Calculated properties

ordered Mg0.5Cd0.25Zn0.25Se in I-42m, (1 0 0) face, 14.8 Å thick film
functional: TM
electron affinity: 5.2 eV

GaSF in Pnnm, freestanding sheet, thickness 1 layer
functional: HISS
electron affinity: 4.2 eV

SrHOBr in C2/m, (0 1 0) face, 8.5 Å thick film
functional: PBEsol
electron affinity: 1.9 eV

NaTl2AlF6 in Fm-3m, (1 1 0) face, 8.8 Å thick film
functional: vdW-DF3-opt2
electron affinity: 3.1 eV